Calculated properties

| compound | space group | case | method | remark | result | experiment |
|---|---|---|---|---|---|---|
| orthorhombic Fe2 In1 Ni1 Pt4 | Fmmm | - | r2SCAN+rVV10 | doubtful: it includes the strain energy of another functional's geometry | ΔE_mix vs. Pmmm Fe3Pt4In and Pmmm Ni3Pt4In -35.15 meV/atom | - |
| NaCuC2 | P4/mmm | - | PBEsol | - | average volume per atom 16.9 Å³ per atom | - |
| TaPd9Ga2 | P4/mmm | Al substituting for Ga, 1 in 8 | r2SCAN | - | lattice parameter a 3.912 Å; c lattice constant 11.65 Å; average distance from the dopant site to its 12 nearest neighbors 2.755 Å; change in cell volume per atom -0.024 % | - |
| rocksalt lead selenide | Fm-3m | - | HSE06 | - | speed of sound (longitudinal, polycrystalline) 3.353 km s⁻¹; S-wave velocity of the polycrystalline material 1.926 km s⁻¹; Debye temperature from elastic constants 206.4 K | longitudinal speed of sound 3220 m/s (NaCl type), transverse speed of sound 1760 m/s (NaCl type), Debye temperature 138 K (200 K, calorimetric) |
| trigonal C2 N4 Nb1 Ti5 | P3m1 | Va_{Ti}^0 center (site 5 of 5), supercell size: 48 atoms | SG4 | - | density of states within about 0.4 eV of the Fermi energy 0.323 states/eV per atom | - |
| fcc nickel | - | Re_{Ni} center, on 1 of 27 sublattice sites | OFR2 | - | density of states within about 0.4 eV of the Fermi energy 1.353 states/eV per atom; spin polarisation in the vicinity of the Fermi level -54.42 %; net spin magnetic moment per cell 14.76 μ_B; maximum local spin moment 0.739 μ_B | - |
| tetragonal Mn5 Nb4 Zr1(110) | P4/mmm | film thickness 8.6 Å | r2SCAN | doubtful | work function Φ 4.42 eV | - |
| pyrochlore calcium pyrotantalate | - | Si_{O} center (next to 4 Ca), on 1 of 28 sublattice sites | DSH | - | calculated largest energy gap near the Fermi level 2.804 eV; calculated gap between the highest occupied and lowest unoccupied levels 1.542 eV; net spin magnetic moment per cell 2 μ_B; maximum local spin moment 0.860 μ_B | - |